DFT results

[r²SCAN] In-Zn-O in the amorphous phase (In:Zn at. ratio 2:1), O vacancy (charge +1; the missing O was bonded to 1 In and 2 Zn; nearest metals Zn at 1.8 Å, In at 2.1 Å, Zn at 2.5 Å, In at 3.5 Å and In at 3.5 Å) (remark: not checked against measurements; a learned potential made the glass; this form is never the stable one in HSE06): rms EPR linewidth ΔB_rms (whole pattern, In, Ga and H hyperfine structure) = 235.1 mT, second-moment width √M2 of the full In, Ga and H ESR hyperfine envelope omitting the nucleus with the largest share of M2 = 5.9 mT, spin delocalization (participation ratio, fraction of the ~170-atom cell) = 0.048